DFT results

tetragonal Cu5SnAs (space group #123), P substitutional on As, 1 in 4
functional: DFT-HSE06
substitution energy: -0.26 eV

Co4PtNi (space group Pmm2), (110) surface, 4.1 Å film
functional: DFT-r2SCAN
net magnetic moment μ: 1.50 μB per atom

RuI3 (space group P-31m), sheet, 2 layers
functional: r2SCAN+D3(BJ)
net magnetic moment μ: 0.25 μB per atom

orthorhombic FeBiO4 (space group #65)
functional: DFT-PBEsol
net magnetic moment μ: 0.45 μB per atom

hexagonal Ti4AlGeC2 (space group #187), As substitutional on Ge, 1 in 4
functional: DFT-r2SCAN
substitution energy: -0.27 eV

PdSnSe4 (space group C2/m)
functional: SCAN+rVV10
formation energy per atom: -0.35 eV atom⁻¹

hexagonal Mo2GaB (space group #194)
functional: DFT-PBEsol
atomic volume: 13.3 Å^3/atom

cubic indium disilicate (In2Si2O7) (space group #227), As substitutional on O (4-fold site), 1 in 28
functional: TASK
remark: doubtful
computed E_gap (HOMO-LUMO): 0.713 eV

tetragonal Cd2OTe (space group #122)
functional: DFT (LDA)
remark: doubtful: it includes the strain energy of another functional's geometry
formation energy per atom: -0.68 eV atom⁻¹

ZrSnS4, neutral Sn-on-Zr antisite defect in a sheet, 36-atom cell, from the pure elements
functional: DFT-PBEsol
ΔEf: 3.70 eV

antimony(III) telluride (Sb2Te3), Cl substitutional on Te (3-fold site) in a sheet, 1 in 36
functional: DFT-r2SCAN
unit-cell parameter a: 4.314 Å
vertical height h between the lowest and highest atoms: 7.368 Å
doped-site bond distance d_avg, averaged over the 3 nearest neighbours: 2.983 Å
relative change in area per atom: 0.852 %

Zr2PdAl3 (space group P63/mmc), (10-10) surface, 9.2 Å film
functional: DFT-HSE06
remark: doubtful: it includes the strain energy of another functional's geometry
γ_surf: 1.78 J/m²